Task: estimate the r²SCAN result for an O atom (bonded to 2 In and 1 Zn; 2.82 Å from the defect) at an O vacancy (charge 0; the missing O was bonded to 4 Zn; nearest metals Zn at 1.5 Å, Zn at 1.9 Å, Zn at 2.2 Å, Zn at 2.3 Å and Zn at 3.3 Å) in amorphous indium zinc oxide with an atomic In:Zn ratio of 1:3 (remark: such values missed their lab check; a learned potential made the glass; includes a lasting rearrangement of the glass).
Answer: quadrupole coupling C_Q of ¹⁷O 3.85 MHz and field-gradient asymmetry η 0.54

Task: estimate the HSE06 on r2SCAN geometries result for an O atom (bonded to 2 In, 1 Ga and 1 Zn; 3.33 Å from the defect) at interstitial H (charge +1; as a hydroxyl; nearest metals In at 2.5 Å, Zn at 2.5 Å, Zn at 2.5 Å, Ga at 2.7 Å and Ga at 3.0 Å) in amorphous In-Ga-Zn oxide (In:Ga:Zn = 3:1:2) (remark: such values missed their lab check; a learned potential made the glass).
Answer: quadrupole coupling C_Q of ¹⁷O 2.49 MHz

Q: What does r²SCAN give for an O atom (of a hydroxyl; neighbours Ga at 1.92 Å (which has 5 O), In at 2.29 Å (6 O), In at 2.43 Å (5 O); H at 1.004 Å; 1.0 Å from the defect) at interstitial H (charge -1; as a hydroxyl; nearest metals Ga at 2.4 Å, Zn at 2.6 Å, Zn at 2.6 Å, In at 2.8 Å and Ga at 2.9 Å) in a-InGaZnO (In:Ga:Zn = 2:2:1) (remark: such values missed their lab check; a learned potential made the glass; it may ionize in a larger cell; metals trap two of the electrons, and in HSE06 such forms are almost never as stable as charge +1; the sign means little, as η is near 1)?
A: The quadrupole coupling C_Q of ¹⁷O is -4.06 MHz and the field-gradient asymmetry η is 0.95.

Q: What does r²SCAN give for an O atom (bonded to 2 Ga and 1 Zn; 3.70 Å from the defect) at interstitial H (charge -1; as H on metal; nearest metals In at 1.8 Å, In at 2.6 Å, In at 3.2 Å, In at 3.4 Å and Ga at 3.4 Å) in amorphous In-Ga-Zn oxide (In:Ga:Zn = 1:2:1) (remark: such values missed their lab check; a learned potential made the glass; usually not the lowest form at this charge; the sign means little, as η is near 1)?
A: The quadrupole coupling C_Q of ¹⁷O is -5.14 MHz and the field-gradient asymmetry η is 0.94.

Q: What does LAK on r2SCAN geometries give for an O atom (bonded to 3 Ga; 2.69 Å from the defect) at interstitial H (charge -1; as a hydroxyl; nearest metals Ga at 2.6 Å, Zn at 2.7 Å, Ga at 3.1 Å, Ga at 3.2 Å and Ga at 3.3 Å) in amorphous gallium zinc oxide with an atomic Ga:Zn ratio of 5:1 (remark: such values missed their lab check; a learned potential made the glass; metals trap two of the electrons, and in HSE06 such forms are almost never as stable as charge +1; includes a lasting rearrangement of the glass)?
A: The quadrupole coupling C_Q of ¹⁷O is 4.30 MHz.

Task: estimate the HSE06 on r2SCAN geometries result for an O atom (neighbours Ga at 1.88 Å (which has 4 O), In at 2.05 Å (5 O), In at 2.06 Å (5 O); 2.43 Å from the defect) at an O vacancy (charge 0; the missing O was bonded to 3 In and 1 Zn; nearest metals Zn at 1.8 Å, In at 2.1 Å, In at 2.6 Å, In at 2.7 Å and Ga at 3.1 Å) in a-InGaZnO (In:Ga:Zn = 4:2:3) (remark: such values missed their lab check; a learned potential made the glass).
Answer: quadrupole coupling C_Q of ¹⁷O 5.31 MHz and field-gradient asymmetry η 0.18

Q: What does HSE06 on r2SCAN geometries give for an O atom (of a hydroxyl; neighbours Ga at 1.90 Å (which has 4 O), Ga at 2.15 Å (5 O); H at 0.970 Å; 0.97 Å from the defect) at interstitial H (charge +1; as a hydroxyl; nearest metals Ga at 2.4 Å, Ga at 2.6 Å, Ga at 2.6 Å, Ga at 3.1 Å and Ga at 3.4 Å) in Ga2O3 with an amorphous structure (remark: such values missed their lab check; a learned potential made the glass; includes a lasting rearrangement of the glass; the sign means little, as η is near 1)?
A: The quadrupole coupling C_Q of ¹⁷O is -6.15 MHz and the field-gradient asymmetry η is 0.93.

Q: What does LAK on r2SCAN geometries give for an O atom (bonded to 2 In and 2 Zn; 3.78 Å from the defect) at an O vacancy (charge 0; the missing O was bonded to 1 In, 1 Ga and 2 Zn; nearest metals Ga at 1.5 Å, In at 1.9 Å, Zn at 2.2 Å, Zn at 2.5 Å and In at 3.5 Å) in a-InGaZnO4 obtained at a quenching rate of 270 K ps⁻¹ (remark: such values missed their lab check; a learned potential made the glass)?
A: The quadrupole coupling C_Q of ¹⁷O is 3.15 MHz.

Q: What does r²SCAN give for an O atom (bonded to 1 In and 2 Ga; 2.74 Å from the defect) at interstitial H (charge +1; as a hydroxyl; nearest metals Ga at 2.5 Å, Ga at 2.7 Å, In at 2.7 Å, In at 2.7 Å and Ga at 2.8 Å) in amorphous indium gallium oxide with an atomic In:Ga ratio of 1:1 (remark: such values missed their lab check; a learned potential made the glass)?
A: The quadrupole coupling C_Q of ¹⁷O is 6.15 MHz and the field-gradient asymmetry η is 0.37.

Q: What does LAK on r2SCAN geometries give for an O atom (bonded to 2 In and 2 Zn; 3.71 Å from the defect) at an O vacancy (charge +2; the missing O was bonded to 1 In and 3 Zn; nearest metals In at 2.1 Å, Zn at 2.3 Å, Zn at 2.5 Å, Zn at 2.8 Å and Ga at 3.4 Å) in a-InGaZnO (In:Ga:Zn = 1:1:2) (remark: such values missed their lab check; a learned potential made the glass)?
A: The quadrupole coupling C_Q of ¹⁷O is -2.90 MHz.

Task: estimate the LAK on r2SCAN geometries result for an O atom (bonded to 1 In, 1 Ga and 1 Zn; 3.79 Å from the defect) at interstitial H (charge +1; as a hydroxyl; nearest metals Zn at 2.4 Å, Zn at 2.4 Å, In at 2.7 Å, In at 2.8 Å and In at 2.8 Å) in amorphous In-Ga-Zn oxide (In:Ga:Zn = 2:1:3) (remark: such values missed their lab check; a learned potential made the glass).
Answer: quadrupole coupling C_Q of ¹⁷O 4.66 MHz

Task: estimate the LAK on r2SCAN geometries result for an O atom (bonded to 1 In and 3 Zn; 3.25 Å from the defect) at an O vacancy holding one H (charge +1; as H on metal; the missing O was bonded to 4 Zn; nearest metals Zn at 2.0 Å, Zn at 2.1 Å, Zn at 2.2 Å, Zn at 2.6 Å and Zn at 3.6 Å) in amorphous indium zinc oxide with an atomic In:Zn ratio of 1:5 (remark: such values missed their lab check; a learned potential made the glass; includes a lasting rearrangement of the glass).
Answer: quadrupole coupling C_Q of ¹⁷O 3.14 MHz

Q: What does LAK on r2SCAN geometries give for an O atom (bonded to 1 Ga and 3 Zn; 3.31 Å from the defect) at an O vacancy holding one H (charge +1; as H on metal; the missing O was bonded to 2 In and 2 Zn; nearest metals Zn at 1.8 Å, Zn at 1.9 Å, In at 2.2 Å, In at 2.6 Å and Ga at 3.4 Å) in amorphous In-Ga-Zn oxide (In:Ga:Zn = 2:1:2) (remark: such values missed their lab check; a learned potential made the glass)?
A: The quadrupole coupling C_Q of ¹⁷O is -1.78 MHz.

Q: What does HSE06 on r2SCAN geometries give for an O atom (bonded to 1 Ga and 3 Zn; to 1 Ga and 2 Zn without the defect; 3.38 Å from the defect) at an O vacancy (charge 0; the missing O was bonded to 1 Ga and 3 Zn; nearest metals Ga at 1.6 Å, Zn at 1.8 Å, Zn at 2.5 Å, Zn at 2.7 Å and Ga at 3.6 Å) in amorphous gallium zinc oxide with an atomic Ga:Zn ratio of 1:1 (remark: such values missed their lab check; a learned potential made the glass)?
A: The quadrupole coupling C_Q of ¹⁷O is 2.79 MHz.

Task: estimate the r²SCAN result for an O atom (bonded to 2 In and 2 Zn; to 2 In and 1 Zn without the defect; 2.65 Å from the defect) at interstitial H (charge -1; as H on metal; nearest metals In at 1.8 Å, In at 2.1 Å, In at 2.7 Å, Zn at 3.1 Å and Zn at 3.4 Å) in amorphous In-Zn oxide (In:Zn = 2:1) (remark: such values missed their lab check; a learned potential made the glass; usually not the lowest form at this charge; the sign means little, as η is near 1).
Answer: quadrupole coupling C_Q of ¹⁷O -2.57 MHz and field-gradient asymmetry η 0.90

Task: estimate the LAK on r2SCAN geometries result for an O atom (bonded to 1 Ga and 3 Zn; 3.27 Å from the defect) at an O vacancy holding two H (charge 0; as two H on metals; the missing O was bonded to 2 Ga and 1 Zn; nearest metals Ga at 1.7 Å, Zn at 1.9 Å, Ga at 2.9 Å, Zn at 3.4 Å and Zn at 3.6 Å) in amorphous gallium zinc oxide with an atomic Ga:Zn ratio of 1:5 (remark: such values missed their lab check; a learned potential made the glass; includes a lasting rearrangement of the glass).
Answer: quadrupole coupling C_Q of ¹⁷O -1.98 MHz